the dissociation of adsorbed CH3C(CH2)(CH3)N into adsorbed CH3C(CH3)N and CH2 on the Si-terminated TaSi2(10-12) surface was studied in rev-vdW-DF2 (remark: not checked against measurements; the surface itself rearranges), where its reaction energy E_rxn, non-interacting separate adsorbates equals 0.40 eV.
Within HISS, F at the O position neighboring H at an interstitial site in monoclinic HfO2 (P21/c) (3-fold Hf-coordinated O site, mean distance 2.08 Å, total magnetic moment 0 μB for q = +2 and 1 μB for q = +1) (remark: one charge is never the lowest (negative U); the pair isn't bound at some charges; such values missed their lab check) is found to have a vertical absorption energy for exciting an electron from the defect at charge +1 to the conduction band of 1.65 eV.